| Compound | Symmetry | lab value | Theory | Remark | Heat of formation [eV per atom] |
|---|---|---|---|---|---|
| BaZrP2O8 | P-3m1 | - | SevenNet-0 (machine-learned potential) | - | -2.87 |
| ZnCaGe | P4/nmm, no. 129 | - | LDA | doubtful: it includes the strain energy of another functional's geometry | -0.54 |
| VNa2KSe4 | I-42m, no. 121 | - | PET-MAD-S 1.6+D3(BJ) (machine-learned potential) | - | -1.13 |
| ZrS2 | Fd-3m, no. 227 | ZrS2 (hexagonal, P-3m1): formation enthalpy -577.4 kJ/mol, or -1.995 eV/atom (298 K) | LDA | - | -1.69 |
| Cu2Ba3O5 | Immm, no. 71 | - | PBEsol+D3(BJ) | doubtful: it includes the strain energy of another functional's geometry | -1.98 |
| Al2Ga4PSb5 | P3m1, no. 156 | - | LDA | - | -0.17 |
| Ga3Tl3S3Te2Se | P31m, no. 157 | - | LDA | - | -0.28 |
| In4NP2Bi | Pmm2, no. 25 | - | PBEsol | - | 0.07 |
| AgMo3 | P2/m, no. 10 | - | r²SCAN | - | 0.41 |
| SrCP2 | R-3m, no. 166 | - | r²SCAN | - | -0.20 |
| BiSnIn2Cu | P3m1, no. 156 | - | OFR2 | - | 0.07 |
| SnZn2SeS3 | Cm, no. 8 | - | r²SCAN | - | -0.72 |
| Mn2EuSb2 | P3m1, no. 156 | - | r²SCAN | - | -0.69 |
| TiNbSi | Fmmm, no. 69 | - | HSE06 | - | -0.74 |
| ReVP2 | P-3m1, no. 164 | - | PBEsol | - | -0.61 |
| Li2HgSnTeSe3 | Cm | - | AM05 | doubtful: it includes the strain energy of another functional's geometry | -0.62 |
| AuZnBa4 | P4/mmm, no. 123 | - | WC | - | -0.02 |
| Cd2SnSSe2 | P3m1, no. 156 | - | PET-MAD-S 1.6 (machine-learned potential) | - | -0.59 |
| LiCsI2 | P4/nmm, no. 129 | - | PET-MAD-S 1.6 (machine-learned potential) | - | -1.71 |
| SnHf3Se8 | P2, no. 3 | - | HSE06 | doubtful: it includes the strain energy of another functional's geometry | -1.06 |
| NiCo2Al3 | P4/mmm | - | PBEsol | - | -0.63 |
| RuNbK2O6 | Fm-3m, no. 225 | - | HSE06 | doubtful: it includes the strain energy of another functional's geometry | -1.76 |
| Mg2Zn3O5 | Imm2 | - | r²SCAN | - | -2.11 |
| RhYGe3 | I4mm, no. 107 | - | HSE06 | - | -0.75 |
| AlCa2Si3 | Imm2, no. 44 | - | MS2 | doubtful: it includes the strain energy of another functional's geometry | -0.32 |
| BaAuZnIn | R3m | - | BLYP | - | -0.50 |
| AlCu2Sr | R-3m, no. 166 | - | vdW-DF2 | - | -0.38 |
| Al6Ti2Y | P6/mmm, no. 191 | - | MACE-MPA-0 (machine-learned potential) | - | -0.29 |
| Sc4GaC2Sb | P-6m2 | - | PBEsol | - | -0.69 |
| Zn4CdS5 | I-4m2 | - | r²SCAN | - | -0.95 |
| Al2GaMn | I4/mmm, no. 139 | - | PBEsol | - | -0.16 |
| AgSr4As | P2/m, no. 10 | - | HSE06+D3(BJ) | - | -0.47 |